lithium-doped Hf₀.₅Zr₀.₅O₂, monoclinic P21/c polymorph, 6.25% cation-site substitution, 4.69% of O sites vacant as compensation, stress-free, one quasi-random Hf15Zr15Li2O61 cell by DFT-PBEsol → mean static permittivity (at fixed strain) 18.5, lowest principal static permittivity (at fixed strain) 16.0, middle principal static permittivity (at fixed strain) 19.3, highest principal static permittivity (at fixed strain) 20.0
anatase-phase TiO₂/SnO₂ superlattice with (100) interfaces, 2 and 2 cation planes in turn, stress-free, space group Pmna, the ideal anatase cell's axes, single domain at 0 K and fixed strain by DFT (LDA) (remark: the same calculation in r2SCAN+rVV10 missed its lab check) → mean static permittivity 27.1, static permittivity normal to the layers 17.6, static permittivity along a 17.6, static permittivity along b 47.2, static permittivity along c 16.6
polar orthorhombic (Pca21) HfO2 with Si on 6.25% of the cation sites and Sn on 6.25% of the cation sites, stress-free, one quasi-random Hf28Si2Sn2O64 cell by DFT (LDA) (remark: the polar phase is strongly distorted) → mean static permittivity (at fixed strain) 24.5, static permittivity along the long axis a (at fixed strain) 18.0, static permittivity along b (at fixed strain) 27.1, static permittivity along the polar axis c (at fixed strain) 28.4
aluminum-doped Hf₀.₂₅Zr₀.₇₅O₂, monoclinic P21/c polymorph, 6.25% cation-site substitution, 1.56% of O sites vacant as compensation, stress-free, one quasi-random Zr23Hf7Al2O63 cell by r²SCAN+rVV10 → mean static permittivity (at fixed strain) 18.5, lowest principal static permittivity (at fixed strain) 15.6, middle principal static permittivity (at fixed strain) 19.0, highest principal static permittivity (at fixed strain) 20.9
K-doped perovskite SrHfO₃ with 1 V_O (2 K_Sr per 8 f.u.), lowest arrangement found, stress-free, space group Pm, pseudocubic axes a ≤ b ≤ c, single domain at 0 K and fixed strain by DFT-PBEsol (remark: the same calculation in r2SCAN+rVV10 missed its lab check) → mean static permittivity 28.4, static permittivity along a 29.9, static permittivity along b 27.5, static permittivity along c 27.9
Mg-doped m-Hf₀.₅Zr₀.₅O₂ (space group P21/c), 3.12 cat.% Mg, with 1.56% compensating and 1.56% uncompensated vacancies on the O sites, stress-free, one quasi-random Zr16Hf15MgO62 cell by hybrid DFT (HSE06) (remark: not checked against measurements) → mean static permittivity (at fixed strain) 17.9, mean optical permittivity 4.47, lowest principal static permittivity (at fixed strain) 15.2, middle principal static permittivity (at fixed strain) 18.5, highest principal static permittivity (at fixed strain) 19.9
monoclinic (P21/c) Hf0.5Zr0.5O2 with Y on 6.25% of the cation sites and W on 3.12% of the cation sites, stress-free, one quasi-random Zr15Hf14Y2WO64 cell by DFT (LDA) → mean static permittivity (at fixed strain) 19.0, lowest principal static permittivity (at fixed strain) 15.3, middle principal static permittivity (at fixed strain) 19.8, highest principal static permittivity (at fixed strain) 21.9
polar orthorhombic (Pca21) Hf0.25Zr0.75O2 with Ba on 3.12% of the cation sites and compensating vacancies on 1.56% of the O sites, stress-free, one quasi-random Zr24Hf7BaO63 cell by DFT (r2SCAN) → mean static permittivity (at fixed strain) 25.2, static permittivity along the long axis a (at fixed strain) 21.9, static permittivity along b (at fixed strain) 26.6, static permittivity along the polar axis c (at fixed strain) 27.2
tetragonal (P42/nmc) HfO₂ co-doped with 6.25 at.% Y and 3.12 at.% Mo (cation basis), stress-free, one quasi-random Hf29Y2MoO64 cell by DFT (LDA) (remark: the same calculation in r2SCAN+rVV10 missed its lab check; the tetragonal cell is distorted, and is tetragonal only on average; the cell is held, and may deform if free; functionals disagree widely) → mean static permittivity (at fixed strain) 32.9, lowest principal static permittivity (at fixed strain) 26.5, middle principal static permittivity (at fixed strain) 30.7, highest principal static permittivity (at fixed strain) 41.4
tetragonal (P42/nmc) HfO₂ co-doped with 3.12 at.% Ca and 6.25 at.% Ta (cation basis), stress-free, one quasi-random Hf29Ta2CaO64 cell by DFT (r2SCAN) (remark: the same calculation in r2SCAN+rVV10 missed its lab check; the tetragonal cell is distorted, and is tetragonal only on average) → mean static permittivity (at fixed strain) 28.9, lowest principal static permittivity (at fixed strain) 24.1, middle principal static permittivity (at fixed strain) 30.7, highest principal static permittivity (at fixed strain) 32.1
Tm-doped tetragonal (P42/nmc) ZrO₂ with Tm on 6.25% of cation sites and compensating vacancies on 1.56% of O sites, stress-free, one quasi-random Zr30Tm2O63 cell by DFT (LDA) (remark: the same calculation in r2SCAN+rVV10 missed its lab check) → mean static permittivity (at fixed strain) 35.7, lowest principal static permittivity (at fixed strain) 23.1, middle principal static permittivity (at fixed strain) 40.9, highest principal static permittivity (at fixed strain) 43.3
polar Pca2₁ Hf₀.₅Zr₀.₅O₂ with cation-site fractions of 3.12% La and 3.12% P, stress-free, one quasi-random Hf15Zr15LaPO64 cell by DFT (LDA) → mean static permittivity (at fixed strain) 23.8, static permittivity along the long axis a (at fixed strain) 20.6, static permittivity along b (at fixed strain) 25.9, static permittivity along the polar axis c (at fixed strain) 25.0
rutile TiO₂ supercell (12 formula units) with 2 Mg and 4 Sb substituting for Ti atoms, lowest arrangement found, stress-free, space group Pmmn, the ideal rutile cell's axes a ≤ b, single domain at 0 K and fixed strain by r²SCAN+rVV10 with PBEsol's Born charges and ε∞ (remark: this method missed its lab check; undoped rutile TiO2 comes out much too soft) → mean static permittivity 29.0, static permittivity along a 32.8, static permittivity along b 32.8, static permittivity along c 21.2
tetragonal (P42/nmc) Hf₀.₅Zr₀.₅O₂ co-doped with 12.5 at.% Y and 6.25 at.% Mo (cation basis), stress-free, one quasi-random Hf13Zr13Y4Mo2O64 cell by DFT (LDA) (remark: the same calculation in r2SCAN+rVV10 missed its lab check; the tetragonal cell is distorted, and is tetragonal only on average) → mean static permittivity (at fixed strain) 35.4, lowest principal static permittivity (at fixed strain) 25.0, middle principal static permittivity (at fixed strain) 36.9, highest principal static permittivity (at fixed strain) 44.3
m-phase Hf₀.₇₅Zr₀.₂₅O₂ (P21/c) with a germanium content of 3.12% of all cations, stress-free, one quasi-random Hf23Zr8GeO64 cell by DFT-PBEsol → mean static permittivity (at fixed strain) 18.9, lowest principal static permittivity (at fixed strain) 15.7, middle principal static permittivity (at fixed strain) 19.4, highest principal static permittivity (at fixed strain) 21.6
tetragonal (P42/nmc) Hf0.5Zr0.5O2 with Al on 3.12% of the cation sites and H on 1.56% of the anion sites, stress-free, one quasi-random Zr16Hf15AlO63H cell by r²SCAN+rVV10 (remark: this method missed its lab check; the cell is held, and may deform if free; functionals disagree widely) → mean static permittivity (at fixed strain) 52.0, lowest principal static permittivity (at fixed strain) 18.2, middle principal static permittivity (at fixed strain) 65.7, highest principal static permittivity (at fixed strain) 72.0
S-for-anion substituted P42/nmc HfO₂, 6.25% of the anion sites, stress-free, Hf32O60S4 cell by DFT-PBEsol (remark: the same calculation in r2SCAN+rVV10 missed its lab check; the tetragonal cell is distorted, and is tetragonal only on average; linear only in small fields) → mean static permittivity (at fixed strain) 38.3, lowest principal static permittivity (at fixed strain) 21.4, middle principal static permittivity (at fixed strain) 35.7, highest principal static permittivity (at fixed strain) 57.8
Ruddlesden-Popper Sr4Ti3O10 with 2 K for Sr and 2 Ta for Ti in 2 formula units, lowest arrangement found, stress-free, space group C2, the ideal Ruddlesden-Popper cell's axes a ≤ b, single domain at 0 K and fixed strain by r²SCAN+rVV10 with PBEsol's Born charges and ε∞ (remark: this method missed its lab check; the Ruddlesden-Popper cell can't hold tilts that may lower it; the cell is polar, so this may be a frozen ferroelectric's response) → mean static permittivity 83.1, static permittivity along a 115, static permittivity along b 115, static permittivity along c 19.8
perovskite-type CaTiO₃ in which indium replaces 1 of the titanium atoms and fluorine replaces 1 of the oxygen atoms in 8 formula units, lowest arrangement found, stress-free, space group P1, pseudocubic axes a ≤ b ≤ c, single domain at 0 K and fixed strain by DFT (LDA) (remark: the same calculation in r2SCAN+rVV10 missed its lab check; functionals disagree on how polar it is; the cell is polar, so this may be a frozen ferroelectric's response; r2SCAN+rVV10 overestimates undoped CaTiO3's permittivity) → mean static permittivity 138, static permittivity along a 99.0, static permittivity along b 215, static permittivity along c 99.8
tetragonal (P42/nmc) Hf₀.₅Zr₀.₅O₂ co-doped with 6.25 at.% Mg and 12.5 at.% Nb (cation basis), stress-free, one quasi-random Hf13Zr13Nb4Mg2O64 cell by DFT (LDA) (remark: the same calculation in r2SCAN+rVV10 missed its lab check; the tetragonal cell is distorted, and is tetragonal only on average) → mean static permittivity (at fixed strain) 41.6, lowest principal static permittivity (at fixed strain) 20.3, middle principal static permittivity (at fixed strain) 48.8, highest principal static permittivity (at fixed strain) 55.8